DFT (PBEsol) predicts that carbon on the nitrogen site (CN) (next to 4 Cr and 2 Ti) in zirconium titanium chromium nitride (ZrTi3Cr2N6) (space group No. 10) (16.7% C doping) has an a-axis length of 5.225 angstrom, a lattice parameter b of 3.015 angstrom, a c lattice constant of 7.259 angstrom, a ⟨d_NN⟩ (dopant site, 6-fold coordination) of 2.102 angstrom and a relative change in volume per atom of 0.757 %.